Computed values

- Sc₃AlO in Pm3̄m, No. 221: RPA@r2SCAN formation energy -1.50 eV/atom
- ordered Hf₀.₅Zr₀.₅Cu₂ in F4̄3m, No. 216: DFT-PBEsol formation energy -0.08 eV/atom
- LaFClI in R3m, No. 160: PBEsol+D3 formation energy -3.01 eV/atom
- SiSTe in R3̄m, No. 166: HSE06+D3(BJ) formation energy -0.24 eV/atom
- ZrCu₅P in P4/mmm, No. 123: vdW-DF3-opt2 formation energy 0.07 eV/atom
- W₄GaGe in P4/mmm, No. 123: DFT-r2SCAN formation energy 0.24 eV/atom
- BeCd₃Se₄ in I4̄2m, No. 121: DFT-PBEsol formation energy -0.61 eV/atom
- CoPS in P213: optPBE-vdW formation energy -0.62 eV/atom
- ordered Zr₀.₅Ti₁.₅PbO₂ in Amm2, No. 38: DFT-HSE06 formation energy -2.03 eV/atom
- Pd₄CuGaAs in P4/mmm, No. 123: DFT-HSE06 formation energy -0.58 eV/atom
- ordered Sr₀.₅Ca₀.₅Au in Amm2, No. 38: PET-OMat-S (machine-learned potential) formation energy -0.80 eV/atom
- CaYZn₄ in Immm, No. 71: DFT-HSE06 formation energy -0.33 eV/atom
- ScTa₂Al₄ in I4/mmm, No. 139: DFT-r2SCAN formation energy -0.40 eV/atom
- Mo₃Ru₂Cu₃ in Amm2, No. 38: DFT-HSE06 (remark: doubtful: it includes the strain energy of another functional's geometry) formation energy 0.35 eV/atom
- ordered ZnS₀.₅Se₀.₅ in I4̄2d, No. 122: r2SCAN+rVV10 formation energy -0.92 eV/atom
- CsZn₄P₃ in R3̄m, No. 166: DFT-PBEsol formation energy -0.28 eV/atom
- CsGaH₄ in F4̄3m, No. 216: DFT-HSE06 formation energy -0.23 eV/atom
- TaWSe3Te in P3m1: rVV10 formation energy -0.43 eV/atom
- TaNb3Mo3Pt in Pmmm: DFT-r2SCAN formation energy -0.27 eV/atom
- Y₂PtAu in Fm3̄m, No. 225: LAK formation energy -1.10 eV/atom
- ordered Mg₀.₇₅Hg₀.₂₅O in P3m1, No. 156: DFT-r2SCAN formation energy -2.20 eV/atom
- BaTiN2 in I-42d: mBEEF formation energy -1.44 eV/atom
- Cu₃AlS₄ in I4̄2m, No. 121: MACE-MPA-0 (machine-learned potential) formation energy -0.52 eV/atom
- PdPtS₄Cl₄ in P1̄, No. 2: r2SCAN+D3(BJ) formation energy -0.51 eV/atom
- CdZnAl3InO8 in Cm: DFT-r2SCAN formation energy -2.38 eV/atom
- Sn₂Hg₃Se₂Te₃ in R3m, No. 160: optB88-vdW (remark: doubtful: it includes the strain energy of another functional's geometry) formation energy -0.14 eV/atom
- AlGeP in P3m1: DFT-PBEsol formation energy -0.33 eV/atom
- ordered Na₀.₅Cs₀.₅SrCl₃ in R3, No. 146: DFT (LDA) (remark: doubtful: it includes the strain energy of another functional's geometry) formation energy -2.40 eV/atom
- Ti3InC in Cmmm: r2SCAN+D3(BJ) formation energy -0.62 eV/atom
- WMoCrC3 in P-6: DFT-PBEsol formation energy -0.14 eV/atom
- SrCa₂Al in P4/mmm, No. 123: DFT-r2SCAN formation energy -0.08 eV/atom
- HfTi₂VN₄ in P3m1, No. 156: revTPSS formation energy -1.51 eV/atom